DFT results

hexagonal Zr$_4$SiC$_2$Sb (P$\bar{6}$m2)
functional: PBEsol
theoretical density: 6.737 g/cc
average distance from each atom to its closest neighbor: 2.453 Å
a: 3.336 Å
cell length c: 13.78 Å
mean Si-site bond distance (CN = 12): 3.081 Å

monoclinic Sn$_2$Si$_3$C$_3$ (Pm)
functional: HSE06
remark: without LO-TO splitting
ω$_{max}$(Γ): 1034 cm^-1

chalcopyrite copper aluminum ditelluride, (001) plane strained biaxially by -1.6%
functional: PBEsol+D3
volume per atom: 26 Å³/atom

monoclinic TaAu$_5$ (C2/m), (001) plane strained biaxially by +3%
functional: EAM (force field)
remark: doubtful: it relaxed to a cell whose proportions differ from the given one's by over 8%
energy relative to the unstrained structure: 16.48 meV per atom
average in-plane stress (tensile positive): 4.781 GPa